Calculated properties

Task: estimate the PBEsol result for Ba substituting for La in La2Ru3Co in R-3m (1 in 8).
Answer: density of states within about 0.4 eV of the Fermi level 1.387 states/eV per atom, spin polarisation near the Fermi level -25.22 %, net spin moment of the cell 3.804 μB and largest spin moment on one atom 0.968 μB

Q: What does PBEsol give for a neutral Fe-on-Yb antisite in C15 YbFe2 in Fd-3m (24-atom cell)?
A: The spin polarisation near the Fermi level is -35.25 %, the net spin moment of the cell is 30.02 μB and the largest spin moment on one atom is 2.881 μB.

Q: What does HISS give for hexagonal Ta3CN2 in P-6m2?
A: The density of states within about 0.4 eV of the Fermi level is 0.279 states/eV per atom.

Q: What does HSE06 give for a neutral Si vacancy (site 2 of 3) in Mn3Fe8Si5 in Pm-3m (32-atom cell, from the pure elements) (remark: doubtful: it includes the strain energy of another functional's geometry)?
A: The formation energy is 2.48 eV.

Task: estimate the CAM-B3LYP result for a neutral O vacancy (V_O) (next to 2 Ge and 1 Ti) in orthorhombic TiGeO4 in Pmc21 (24-atom cell).
Answer: calculated widest gap near the Fermi level 6.174 eV and calculated gap between filled and empty levels 6.174 eV

Q: What does HSE06 give for a tetragonal V2RhPd2(001) slab in I4/mmm (9.4 Å film)?
A: The density of states within about 0.2 eV of the Fermi level is 0.453 states/eV per atom.

Q: What does HSE06 give for a tetragonal CaIn2Ga2(100) slab in I4/mmm (6.8 Å film)?
A: The work function is 4.17 eV.

Q: What does HSE06 give for S substituting for F (site 3 of 3) in UOF4 in R3m (1 in 24)?
A: The calculated widest gap near the Fermi level is 2.276 eV, the calculated gap between filled and empty levels is 2.276 eV, the net spin moment of the cell is 1 μB and the largest spin moment on one atom is 0.562 μB.

Task: estimate the HSE06 result for a substitutional Mg impurity at the Ti site (Mg_Ti) in triclinic MnTiVSe4 in P1 (1 in 4).
Answer: lattice constant a 3.683 Å, lattice constant b 6.411 Å, lattice constant c 7.151 Å, mean distance from the doped site to its 6 nearest neighbours 2.675 Å and change in volume per atom 1.490 %

Task: estimate the HSE06 result for a tetragonal CoSn4(101) slab in P4/nbm (8.3 Å film) (remark: doubtful: it includes the strain energy of another functional's geometry).
Answer: surface energy 0.65 J/m2

Task: estimate the PBEsol result for trigonal Y3ZnAl2 in P-3m1.
Answer: lowest optical phonon at the zone centre (negative if imaginary) 64.13 cm⁻¹

Task: estimate the vdW-DF2 result for a two-dimensional crystal of RhGaSe3.
Answer: ionization potential 5.62 eV

Q: What does PET-OMat-S (machine-learned potential) give for tetragonal Pt5PdZn4 in P4/mmm?
A: The volume is 14.8 Å³/atom.

Q: What does SevenNet-l3i5 (machine-learned potential) give for rhombohedral TaNb5Al7 in R3m?
A: The volume is 16.6 Å³/atom.

Q: What does HSE06 give for a substitutional Li impurity at the Al site (Li_Al) in NiAs-type aluminium arsenide in P63/mmc (1 in 18) (remark: doubtful: it includes the strain energy of another functional's geometry)?
A: The substitution energy is 0.30 eV.

Q: What does r²SCAN+D3(BJ) give for a neutral Cu interstitial in K2CuP in Cmcm (32-atom cell, from the pure elements)?
A: The formation energy is 2.77 eV.

Task: estimate the MS2 result for the (001) face of monoclinic RhAs2 (rhodium diarsenide) in P21/c (8.4 Å film) (remark: doubtful: it includes the strain energy of another functional's geometry).
Answer: surface energy 1.26 J/m2

Task: estimate the r2SCAN result for a tetragonal Ru4Pt3(110) slab in I4/mmm (7.6 Å film).
Answer: density of states within about 0.2 eV of the Fermi level 1.149 states/eV per atom

Q: What does PBEsol give for a hcp elemental ruthenium(10-11) slab (8.2 Å film)?
A: The density of states within about 0.2 eV of the Fermi level is 1.125 states/eV per atom.

Q: What does WC give for the (100) surface of BaMgCuAs2 in I-4m2 (8.4 Å film)?
A: The density of states within about 0.2 eV of the Fermi level is 0.248 states/eV per atom.

Q: What does PET-MAD-S 1.6 (machine-learned potential) give for Pb substituting for In in InSnSb in P3m1 (1 in 9)?
A: The substitution energy is 0.16 eV.

Q: What does HSE06 give for the (010) surface of Zr2Ta3Si4 in P21/c (10.2 Å film)?
A: The work function is 3.60 eV.

Task: estimate the PBEsol result for a neutral Se vacancy (Vac_Se) (site 5 of 5) in a sheet of VPt2SSe5 (27-atom cell, from the pure elements).
Answer: formation energy 1.16 eV

Task: estimate the r²SCAN+D3(BJ) result for triclinic MgHg2O3 in P1.
Answer: formation energy -1.17 eV/atom